{"compound": "4H-SiC", "space_group": "P63mc", "system": "vacancy on C's site, 4H polytype, hexagonal (h) C site, charge +2, no free-carrier scattering, averaged over directions", "method": "PBEsol (partly with r2SCAN force constants) + T-matrix and Boltzmann transport", "remark": "the same calculation in r2SCAN missed its lab check on dopants that give free carriers; the defect's scattering is probably a little low; from a small supercell, whose images affect the defect strongly; a lower structure may have been missed; this charge state may not be the stable one", "lattice contribution to the thermal conductivity at 300 K with 1 × 10¹⁷ defects per cm³ [W/mK]": 423, "phonon thermal conductivity at 300 K and a defect density of 1 × 10¹⁸ cm⁻³ [W/mK]": 405, "lattice thermal conductivity at 300 K for a defect concentration of 1 × 10¹⁹ cm⁻³ [W/mK]": 319, "lattice thermal conductivity at 300 K for a defect concentration of 1 × 10²⁰ cm⁻³ [W/mK]": 170}
{"compound": "zinc-blende AlP", "space_group": "F-43m", "system": "W_Al, defect charge +1, spin moment 2 μ_B, concentration 1·10²⁰ cm⁻³, neglecting scattering by free electrons and holes", "method": "r2SCAN + T-matrix and Boltzmann transport", "remark": "this method missed its lab check on dopants that give free carriers; the defect's scattering is probably a little low; leaves out scattering by the defect's spin or reorientation", "lattice thermal conductivity at 300 K with a boundary scattering length of 20 nm [W/mK]": 10.4, "lattice thermal conductivity at 300 K with a boundary scattering length of 100 nm [W/mK]": 19.0, "lattice thermal conductivity at 300 K with a boundary scattering length of 1000 nm [W/mK]": 27.0}
{"compound": "cassiterite (SnO2)", "system": "Sb_Sn, net charge +1 per defect, number density 1 x 10^20/cm^3, scattering by free charge carriers excluded", "method": "PBEsol (partly with r2SCAN force constants) + T-matrix and Boltzmann transport", "remark": "the same calculation in r2SCAN missed its lab check on dopants that give free carriers; the defect's scattering is probably a little low", "lattice thermal conductivity perpendicular to the c axis at 300 K [W/mK]": 31.7, "lattice contribution to the thermal conductivity in the c direction at 300 K [W/mK]": 47.0}
{"compound": "ZnO", "system": "Nb_Zn, q = +3, defect density 1×10²⁰ cm⁻³, without phonon-carrier scattering, orientational average", "method": "PBEsol (partly with r2SCAN force constants) + T-matrix and Boltzmann transport", "remark": "the same calculation in r2SCAN missed its lab check on dopants that give free carriers; the defect's scattering is probably a little low; the change in the bonds probably reaches beyond the atoms calculated", "lattice thermal conductivity at 300 K with a boundary scattering length of 20 nm [W/mK]": 7.22, "lattice thermal conductivity at 300 K with a boundary scattering length of 100 nm [W/mK]": 11.6, "lattice thermal conductivity at 300 K with a boundary scattering length of 1000 nm [W/mK]": 17.2}
{"compound": "beta-Si3N4", "space_group": "P6_3/m", "system": "Na_Si, net charge -3 per defect, number density 1 x 10^20/cm^3, scattering by free charge carriers excluded", "method": "HSE06 (partly with r2SCAN force constants) + T-matrix and Boltzmann transport", "remark": "the same calculation in r2SCAN missed its lab check on dopants that give free carriers; the defect's scattering is probably a little low; this method makes the pure crystal's conductivity far too high", "lattice thermal conductivity perpendicular to the c axis at 300 K [W/mK]": 51.8, "lattice contribution to the thermal conductivity in the c direction at 300 K [W/mK]": 91.6}
{"compound": "Si", "system": "F_Si, charge state +1, off-center F, free-carrier scattering neglected", "method": "HSE06 (partly with r2SCAN force constants) + T-matrix and Boltzmann transport", "remark": "the same calculation in r2SCAN missed its lab check on dopants that give free carriers; rough, as it's largely extrapolated to long waves; from a small supercell, whose images affect the defect strongly; rough, as an atom is too loosely held to be harmonic; rough, as it relaxed to another structure than r2SCAN's; that move may be an artifact of one k-point; rough, as its distortion may be an artifact of one k-point", "κ_ph (T = 300 K, n_def = 1 × 10²¹ cm⁻³) [W/mK]": 6.92}
{"compound": "GaN", "system": "Au_Ga, charge state +1, 3 unpaired electrons, free-carrier scattering neglected, directionally averaged", "method": "HSE06 (partly with r2SCAN force constants) + T-matrix and Boltzmann transport", "remark": "the same calculation in r2SCAN missed its lab check on dopants that give free carriers; the defect's scattering is probably a little low; leaves out scattering by the defect's spin or reorientation; from a small supercell, whose images affect the defect strongly", "lattice contribution to the thermal conductivity at 300 K with 1 × 10¹⁷ defects per cm³ [W/mK]": 237, "phonon thermal conductivity at 300 K and a defect density of 1 × 10¹⁸ cm⁻³ [W/mK]": 225, "lattice thermal conductivity at 300 K for a defect concentration of 1 × 10¹⁹ cm⁻³ [W/mK]": 180, "lattice thermal conductivity at 300 K for a defect concentration of 1 × 10²⁰ cm⁻³ [W/mK]": 88.6, "κ_ph (T = 300 K, n_def = 1 × 10²¹ cm⁻³) [W/mK]": 28.4}
{"compound": "GaAs", "system": "C_Ga, net charge -1 per defect, number density 1 x 10^20/cm^3, scattering by free charge carriers excluded", "method": "r2SCAN + T-matrix and Boltzmann transport", "remark": "this method missed its lab check on dopants that give free carriers", "κ_L (300 K, defect mass perturbation only) [W/mK]": 35.3}
{"compound": "alpha-Al2O3", "space_group": "R-3c", "system": "C on Al's site, neutral, 1 unpaired electron, C relaxed off the site, averaged over directions", "method": "HSE06 (partly with r2SCAN force constants) + T-matrix and Boltzmann transport", "remark": "the same calculation in r2SCAN missed its lab check; leaves out scattering by the defect's spin or reorientation", "lattice contribution to the thermal conductivity at 300 K with 1 × 10¹⁷ defects per cm³ [W/mK]": 37.3, "phonon thermal conductivity at 300 K and a defect density of 1 × 10¹⁸ cm⁻³ [W/mK]": 37.2, "lattice thermal conductivity at 300 K for a defect concentration of 1 × 10¹⁹ cm⁻³ [W/mK]": 36.5, "lattice thermal conductivity at 300 K for a defect concentration of 1 × 10²⁰ cm⁻³ [W/mK]": 31.3, "κ_ph (T = 300 K, n_def = 1 × 10²¹ cm⁻³) [W/mK]": 19.0}
{"compound": "ZnInGaO4", "space_group": "R3m", "system": "Fe_Zn, ordered host, defect charge +1, spin moment 5 μ_B per defect, carrier scattering of phonons omitted, defect density 1E20/cm³, direction-averaged", "method": "PBEsol (partly with r2SCAN force constants) + T-matrix and Boltzmann transport", "remark": "the same calculation in r2SCAN missed its lab check on dopants that give free carriers; the defect's scattering is probably a little low; leaves out scattering by the defect's spin or reorientation; the real, disordered material conducts heat much less well", "lattice thermal conductivity at 300 K with a boundary scattering length of 20 nm [W/mK]": 5.24, "lattice thermal conductivity at 300 K with a boundary scattering length of 100 nm [W/mK]": 9.32, "lattice thermal conductivity at 300 K with a boundary scattering length of 1000 nm [W/mK]": 15.9}
{"compound": "cubic BAs", "space_group": "F-43m", "system": "Sn on As's site, charge -1, no free-carrier scattering, 1e20 defects/cm³", "method": "HSE06 (partly with r2SCAN force constants) + T-matrix and Boltzmann transport", "remark": "the same calculation in r2SCAN missed its lab check on dopants that give free carriers", "lattice thermal conductivity at 300 K with a boundary scattering length of 20 nm [W/mK]": 20.3, "lattice thermal conductivity at 300 K with a boundary scattering length of 100 nm [W/mK]": 58.2, "lattice thermal conductivity at 300 K with a boundary scattering length of 1000 nm [W/mK]": 122}
{"compound": "zinc-blende GeSi", "system": "Ni_i, ordered approximant, 1×10²⁶ neutral defects/m³", "method": "PBEsol (partly with r2SCAN force constants) + T-matrix and Boltzmann transport", "remark": "the same calculation in r2SCAN missed its lab check; the real, disordered material conducts heat much less well; rough, as an atom is too loosely held to be harmonic", "lattice thermal conductivity at 300 K with a boundary scattering length of 20 nm [W/mK]": 7.40, "lattice thermal conductivity at 300 K with a boundary scattering length of 100 nm [W/mK]": 14.9, "lattice thermal conductivity at 300 K with a boundary scattering length of 1000 nm [W/mK]": 26.4}
{"compound": "cubic In2O3", "system": "P_O, q = +5, P displaced from the lattice site on relaxation, similar to a vacancy–interstitial complex, without phonon–carrier scattering", "method": "r2SCAN + T-matrix and Boltzmann transport", "remark": "this method missed its lab check on dopants that give free carriers; the defect's scattering is probably a little low; may not be converged in the phonon mesh; rough, as it's largely extrapolated to long waves; rough, as an atom is too loosely held to be harmonic", "κ_ph (T = 300 K, n_def = 1 × 10²¹ cm⁻³) [W/mK]": 2.05}
{"compound": "AlN", "system": "P_N, charge state +1, 1 unpaired electron, free-carrier scattering neglected, directionally averaged", "method": "HSE06 (partly with r2SCAN force constants) + T-matrix and Boltzmann transport", "remark": "the same calculation in r2SCAN missed its lab check on dopants that give free carriers; the defect's scattering is probably a little low; leaves out scattering by the defect's spin or reorientation", "lattice contribution to the thermal conductivity at 300 K with 1 × 10¹⁷ defects per cm³ [W/mK]": 339, "phonon thermal conductivity at 300 K and a defect density of 1 × 10¹⁸ cm⁻³ [W/mK]": 326, "lattice thermal conductivity at 300 K for a defect concentration of 1 × 10¹⁹ cm⁻³ [W/mK]": 257, "lattice thermal conductivity at 300 K for a defect concentration of 1 × 10²⁰ cm⁻³ [W/mK]": 125, "κ_ph (T = 300 K, n_def = 1 × 10²¹ cm⁻³) [W/mK]": 43.1}
{"compound": "C", "space_group": "Fd-3m", "system": "Cl on C's site, charge +1, no free-carrier scattering, 1e20 defects/cm³", "method": "HSE06 (partly with r2SCAN force constants) + T-matrix and Boltzmann transport", "remark": "the same calculation in r2SCAN missed its lab check on dopants that give free carriers; from a small supercell, whose images affect the defect strongly", "κ_L (300 K, defect mass perturbation only) [W/mK]": 991, "phonon thermal conductivity at 300 K with defect-induced force-constant changes but no mass difference [W/mK]": 605}
{"compound": "BN", "space_group": "F-43m", "system": "Fe_B, defect conc. 1E20/cm³, zero charge, 5 unpaired e⁻", "method": "r2SCAN + T-matrix and Boltzmann transport", "remark": "this method missed its lab check; leaves out scattering by the defect's spin or reorientation", "κ_L (300 K, defect mass perturbation only) [W/mK]": 379, "phonon thermal conductivity at 300 K with defect-induced force-constant changes but no mass difference [W/mK]": 445}